{"formula": "Fe3CoSi4", "sg": "R3", "xc": "r2SCAN meta-GGA", "total magnetic moment per atom [μB per atom]": 0.40}
{"formula": "Rb5Tc2O6", "sg": "C2/c", "xc": "r2SCAN meta-GGA", "occupation n_4p per Rb atom": 5.9, "mean energy of the filled rubidium 4p states measured from the valence band edge [eV]": -12.75, "occupation n_4d per Tc atom": 5.1, "mean energy of the filled technetium 4d states measured from the valence band edge [eV]": -4.94, "occupation n_2p per O atom": 5.0, "mean energy of the filled oxygen 2p states measured from the valence band edge [eV]": -4.84}
{"formula": "Ba6Sb3O", "sg": "Cmc21", "case": "Sb-121 Mossbauer data", "xc": "r2SCAN+rVV10", "mean isomer shift δ with respect to InSb [mm/s]": 1.05}
{"formula": "YIr6Si4", "sg": "P-6m2", "xc": "r2SCAN meta-GGA", "absorptive part ε2 of the interband dielectric function averaged from 800 to 2500 nm": 26}
{"formula": "ScTi2Sb", "sg": "Cmcm", "xc": "r2SCAN meta-GGA", "mean atomic volume [A^3/atom]": 20.2}
{"formula": "Rb2KBiBr6", "sg": "P21/c", "xc": "r2SCAN shifted to the HSE06 gap + spin-orbit coupling", "n(0)": 1.90, "ε∞": 3.59, "real part of the complex refractive index at 589 nm": 1.99, "birefringence Δn at long wavelengths": 0.013, "double refraction for 589 nm light": 0.013, "νd": 11}
{"formula": "Rb2ZnNp3O12", "sg": "C2/m", "xc": "r2SCAN meta-GGA", "distance to the convex hull [meV per atom]": 45, "atomization energy per atom [eV atom⁻¹]": 5.34, "crystallographic density Dx [g/cc]": 6.07, "ΔEf with SOC [eV atom⁻¹]": -2.613}
{"formula": "NaOs2Br8", "sg": "P-1", "xc": "r2SCAN+rVV10", "mean atomic volume [A^3/atom]": 27.9}
{"formula": "La5AgS8", "sg": "I-4", "xc": "r2SCAN meta-GGA", "splitting of the top two valence bands [eV]": 0.49}
{"formula": "Hf4C2PS", "sg": "P-6m2", "xc": "r2SCAN meta-GGA", "L* value": 72, "colour parameter a*": 7, "color parameter b*": 6, "C* value in CIELAB color space": 10}
{"formula": "Au5Sb", "sg": "C2/m", "xc": "r2SCAN meta-GGA", "L* value": 86, "colour parameter a*": -1, "color parameter b*": 5, "C* value in CIELAB color space": 5}
{"formula": "Nb2CuP", "sg": "P21/m", "xc": "r2SCAN meta-GGA", "nearest-neighbour Cu–P distance [Å]": 2.25, "nearest-neighbour Nb–P distance [Å]": 2.58}
{"formula": "BaMg2AuZn", "sg": "I4mm", "xc": "r2SCAN meta-GGA", "D(EF) with spin-orbit interaction [per eV per atom]": 0.66}
{"formula": "Sr3Au8Al3", "sg": "C2/m", "xc": "r2SCAN meta-GGA", "product of resistivity and electron mean free path along the least favourable axis [×10⁻¹⁶ Ω m²]": 28.4}
{"formula": "La4Si4I3", "sg": "C2/m", "xc": "r2SCAN+rVV10", "occupation n_5p per I atom": 5.2, "occupied I 5p band centre relative to EF [eV]": -4.15}
{"formula": "Cs3USe4", "sg": "P2/c", "xc": "r2SCAN+rVV10", "me* along c [m₀]": 21}
{"formula": "CeAuAl", "sg": "Pnma", "xc": "r2SCAN meta-GGA", "Js [T]": 0.21, "spin polarization ratio at the Fermi level [%]": 11}
{"formula": "HfCu6Al6", "sg": "Immm", "xc": "r2SCAN meta-GGA", "shear modulus μ [GPa]": 86.7, "Young's modulus E [GPa]": 215, "ν": 0.24, "crystallographic density Dx [g/cc]": 6.71, "hydrostatic bulk modulus [GPa]": 138, "elastic anisotropy (universal index)": 0.13}
{"formula": "RbVTe2", "sg": "C2/c", "xc": "r2SCAN+rVV10", "Js [T]": 0.16, "spin polarization ratio at the Fermi level [%]": 100}
{"formula": "Ca3Au3Ga", "sg": "C2/m", "xc": "r2SCAN meta-GGA", "orbital-resolved DOS at EF for Ca 3d (eV⁻¹ per Ca atom)": 0.44, "orbital-resolved DOS at EF for Au 5d (eV⁻¹ per Au atom)": 0.066, "orbital-resolved DOS at EF for Ga 4s (eV⁻¹ per Ga atom)": 0.058, "orbital-resolved DOS at EF for Ga 4p (eV⁻¹ per Ga atom)": 0.93}
{"formula": "Pd3Ge", "sg": "Cmcm", "xc": "r2SCAN meta-GGA", "interband contribution to ε2 at 0.5 eV": 43, "interband contribution to ε2 at 0.75 eV": 32, "interband contribution to ε2 at 1 eV": 32, "interband contribution to ε2 at 1.25 eV": 29, "interband contribution to ε2 at 1.5 eV": 22, "interband contribution to ε2 at 2 eV": 15}
{"formula": "KFeVS3", "sg": "P21/m", "xc": "r2SCAN meta-GGA", "largest sphere-integrated spin magnetic moment [μB]": 3.06}
{"formula": "SrGe2As2", "sg": "P42mc", "xc": "r2SCAN+rVV10 shifted to the HSE06 gap", "calculated blueshift of the absorption onset from the bandgap [eV]": 0.99, "E_onset (direct absorption, α = 10/μm) [eV]": 1.98, "direct optical absorption coefficient α at λ = 589 nm [per μm]": 18, "limiting efficiency of a 0.5-micrometre-thick solar cell based on the direct absorption spectrum [%]": 7.0}
{"formula": "TlAgHgTe2", "sg": "C2/m", "xc": "r2SCAN+rVV10", "distance to the convex hull [meV per atom]": 41, "atomization energy per atom [eV atom⁻¹]": 2.43, "crystallographic density Dx [g/cc]": 8.31, "ΔEf with SOC [eV atom⁻¹]": -0.151}